Computed values

Formula; Space group; Case; Method; Remark; ΔH_f [eV/atom]
Cd3AuCa; I4mm; -; HSE06; -; -0.3
NaLi2AcBi2; P-3m1; -; HSE06; doubtful: it includes the strain energy of another functional's geometry; -0.9
C6H8N2O4S; P21/m; -; rVV10; -; -0.5
LaAcBa2O4I2; Cm; -; HSE06; -; -3.0
MgNi12Si3; P4/mmm; -; optB86b-vdW; doubtful: it includes the strain energy of another functional's geometry; -0.4
Co6FeV; P-6m2; -; r²SCAN; doubtful; 0.0
Cu2InBSe4; Aem2; -; WC; doubtful: it includes the strain energy of another functional's geometry; -0.2
In3Y3Se2S4; P1; -; PBEsol; -; -1.4
MgK2SnS4; P-42m; -; r²SCAN; -; -1.1
Ga2SiSe; Aem2; -; r²SCAN-L; -; -0.3
ZnRu3Ta8; P4/mmm; -; r²SCAN+SOC; -; -0.2
K4Cd4As2BiSb; I4mm; -; LDA; doubtful: it includes the strain energy of another functional's geometry; -0.4
CuW8; I4/mmm; -; r²SCAN; -; 0.2
Hf2VTe6; C2/m; -; r²SCAN+D3(BJ)-ATM; -; -0.8
CdPb2O2I2; C2/m; -; vdW-DF-cx; -; -1.3
MoTa5; P-3m1; -; HSE06; doubtful: it includes the strain energy of another functional's geometry; -0.1
CrNb3Hf2N6; P3m1; -; MACE-MPA-0 (machine-learned potential); -; -1.2
MnS6F2; C2/m; ferromagnetic; r²SCAN+rVV10; -; -0.9
NiAg2CuIn2; P3m1; -; revTPSS; doubtful: it includes the strain energy of another functional's geometry; 0.0
SnSr3S4; Pm-3m; -; PBEsol; -; -1.8
BaLa2O2; I4/mmm; -; AM05; doubtful: it relaxed to a cell whose proportions differ from the given one's by over 8%; -2.2
Mg2Sr2SiGe; Pmc21; -; vdW-DF3-opt1; doubtful: it includes the strain energy of another functional's geometry; -0.5
InCr2TaB4; Pmmm; -; N12; -; -0.5
CuSrGe; P63/mmc; -; PBEsol; -; -0.4
Cd3Mg3S4Se2; C2/m; -; PBEsol+D3; -; -1.1
Ba3Ag3AlCd2Ge6; F222; -; PET-OMat-S (machine-learned potential); -; -0.4
PdPtRhCr; P4mm; -; PBEsol; -; -0.2
OsRuLaSi2; I-4m2; -; PBEsol; -; -0.8
SnGeTe4; P-42c; -; HSE06; doubtful: it includes the strain energy of another functional's geometry; -0.1
Ta2Ag; Fmmm; -; HSE06; doubtful: it includes the strain energy of another functional's geometry; 0.1
GaLi2Ca; Fm-3m; -; HSE06; -; -0.2
Pd6Te5S; R32; -; HSE06; -; -0.4